crystal & system & theory & remark & result \\
\hline
a-Ta2O5 with an OH site density of 4.7 sites/nm² & tetrakis(dimethylamido)hafnium adsorbed on a full inhibitor layer of acetylacetone (enol) (bound by Hacac + OH* → C5H7O2* + H2O; 3.1 per nm²), less one molecule per cell,, 1.27 nm² cell, gas at 10 Pa & transition-state theory on optB88-vdW//r²SCAN+rVV10 & not checked against measurements; one patch of a glass that a learned potential made; the slab has a lower form; with estimated vibrations & log10 of the equilibrium fractional coverage of the molecular (non-dissociated) precursor state at 250 °C, ignoring its reactions -12.3 \\
a-SiO2 with an OH site density of 4.1 sites/nm² & bis(tert-butylimido)bis(dimethylamido)molybdenum adsorbed on a full inhibitor layer of trimethoxy(propyl)silane (bound by Si(nPr)(OMe)3 + H* → SiC5H13O2* + CH4O; 2.8 per nm²), less one molecule per cell,, 1.45 nm² cell, gas at 10 Pa & transition-state theory on HSE06-D3(BJ)//r²SCAN+rVV10 & not checked against measurements; one patch of a glass that a learned potential made; the slab has a lower form; with estimated vibrations & log10 of the equilibrium fractional coverage of the molecular (non-dissociated) precursor state at 250 °C, ignoring its reactions -7.1 \\
clean W(110) & MoCl5 adsorbed on a full inhibitor layer of butylamine (bound by BuNH2 → C4H10N* + ½ H2; 6.1 per nm²), less one molecule per cell,, 1.48 nm² cell, gas at 10 Pa & transition-state theory on r²SCAN+rVV10 & not checked against measurements; it binds more strongly between the inhibitors; the adsorbed precursor is ionized, so this holds only at about one per cell; with estimated vibrations & log10 of the equilibrium fractional coverage of the molecular (non-dissociated) precursor state at 400 °C, ignoring its reactions -0.3 \\
clean Mo(110) & dicarbonyl(methylcyclopentadienyl)(nitrosyl)molybdenum adsorbed, 1.12 nm² cell, gas at 10 Pa & transition-state theory on r²SCAN+rVV10 & the adsorbed molecule has a nearly broken bond & log10 of the equilibrium fractional coverage of the molecular (non-dissociated) precursor state at 250 °C, ignoring its reactions 0.0 \\
amorphous Si3N4 with 4.3×10¹⁴ cm⁻² NH2 and 4.3×10¹⁴ cm⁻² NH & HfCl4 adsorbed on a full inhibitor layer of 1,2-ethanedithiol (bound by ethanedithiol + NH2* → C2H5S2* + NH3; 3.4 per nm²), less one molecule per cell,, 1.16 nm² cell, gas at 10 Pa & transition-state theory on ωB97M-V//r²SCAN+rVV10 & not checked against measurements; one patch of a glass that a learned potential made; the reference layer relaxed to a lower form; the slab has a lower form; with estimated vibrations & log10 of the equilibrium fractional coverage of the molecular (non-dissociated) precursor state at 250 °C, ignoring its reactions -0.2 \\
NH2/OH/NH-terminated amorphous Si2N2O (1.7, 3.4 and 3.4 groups/nm², respectively) & butanethiol adsorbed, 1.18 nm² cell, gas at 10 Pa & transition-state theory on optB88-vdW//r²SCAN+rVV10 & not checked against measurements; one patch of a glass that a learned potential made; the slab has a lower form & log10 of the equilibrium fractional coverage of the molecular (non-dissociated) precursor state at 250 °C, ignoring its reactions -5.5 \\
bare TiN(100) & bis(tert-butylimido)bis(dimethylamido)molybdenum adsorbed on a full inhibitor layer of butylphosphonic acid (bound by BuPO3H2 → PC4H10O3* + ½ H2; 5.6 per nm²), less one molecule per cell,, 1.78 nm² cell, gas at 10 Pa & transition-state theory on rev-vdW-DF2//r²SCAN+rVV10 & not checked against measurements; with estimated vibrations & log10 of the equilibrium fractional coverage of the molecular (non-dissociated) precursor state at 250 °C, ignoring its reactions -10.5 \\
a-Al2O3 with an OH site density of 7.2 sites/nm² & MoCl5 adsorbed on a full inhibitor layer of HCOOH (bound by HCOOH + OH* → CHO2* + H2O; 4.5 per nm²), 1.11 nm² cell, gas at 10 Pa & transition-state theory on optB88-vdW//r²SCAN+rVV10 & not checked against measurements; one patch of a glass that a learned potential made; the slab has a lower form; with estimated vibrations & log10 of the equilibrium fractional coverage of the molecular (non-dissociated) precursor state at 400 °C, ignoring its reactions -3.7 \\
amorphous TiO2 with 4.1 OH per nm² & H2O adsorbed on a full inhibitor layer of acetylacetone (enol) (bound by Hacac + OH* → C5H7O2* + H2O; 2.0 per nm²), 1.46 nm² cell, gas at 10 Pa & transition-state theory on r²SCAN+rVV10 & this method missed its lab check on layers' densities and losses; one patch of a glass that a learned potential made & log10 of the equilibrium fractional coverage of the molecular (non-dissociated) precursor state at 250 °C, ignoring its reactions -5.4 \\
clean a-HfO2 surface & MoCl5 adsorbed on a full inhibitor layer of aniline (bound by aniline → C6H6N* + H*; 1.7 per nm²), less one molecule per cell,, 1.19 nm² cell, gas at 10 Pa & transition-state theory on rev-vdW-DF2//r²SCAN+rVV10 & not checked against measurements; one patch of a glass that a learned potential made; the reference layer relaxed to a lower form; with estimated vibrations & log10 of the equilibrium fractional coverage of the molecular (non-dissociated) precursor state at 400 °C, ignoring its reactions 0.0 \\
clean Ru(0001) & tricarbonyl(trimethylenemethane)ruthenium adsorbed on a full inhibitor layer of methanesulfonic acid (bound by MeSO3H → CH3SO3* + ½ H2; 5.7 per nm²), less one molecule per cell,, 1.57 nm² cell, gas at 10 Pa & transition-state theory on r²SCAN+rVV10 & not checked against measurements; with estimated vibrations & log10 of the equilibrium fractional coverage of the molecular (non-dissociated) precursor state at 250 °C, ignoring its reactions -8.1 \\
Si0.5Ge0.5(100), with OH on each dimer's Si and H on its Ge, on alternate sides of the row & butanethiol adsorbed, 1.22 nm² cell, gas at 10 Pa & transition-state theory on optB88-vdW//r²SCAN+rVV10 & not checked against measurements; one random arrangement of the alloy & log10 of the equilibrium fractional coverage of the molecular (non-dissociated) precursor state at 250 °C, ignoring its reactions -6.5 \\
bare Cu(111) & RuO4 adsorbed on a full inhibitor layer of 3-hexyne (bound by hexyne → C6H9* + ½ H2; 2.7 per nm²), less one molecule per cell,, 1.48 nm² cell, gas at 10 Pa & transition-state theory on r²SCAN+rVV10 & not checked against measurements; with estimated vibrations & log10 of the equilibrium fractional coverage of the molecular (non-dissociated) precursor state at 250 °C, ignoring its reactions 0.0 \\
amorphous InGaZnO4 with 6.9 OH per nm² & MoO2Cl2 adsorbed on a full inhibitor layer of aniline (bound by aniline + OH* → C6H6N* + H2O; 4.3 per nm²), less one molecule per cell,, 1.16 nm² cell, gas at 10 Pa & transition-state theory on r²SCAN+rVV10 & not checked against measurements; one patch of a glass that a learned potential made; the slab has a lower form; with estimated vibrations & log10 of the equilibrium fractional coverage of the molecular (non-dissociated) precursor state at 400 °C, ignoring its reactions -5.5 \\
AlN(0001) with three NH2 and one NH3 per four surface Al atoms & (benzene)(1,3-cyclohexadiene)ruthenium adsorbed, 1.00 nm² cell, gas at 10 Pa & transition-state theory on optB88-vdW//r²SCAN+rVV10 & not checked against measurements; the polar slab has an unscreened field & log10 of the equilibrium fractional coverage of the molecular (non-dissociated) precursor state at 250 °C, ignoring its reactions -7.0 \\